Computed values

Cl3 Li6 N1 [#87] / HSE06@PBE / calculated minimum direct band gap: 3.752 eV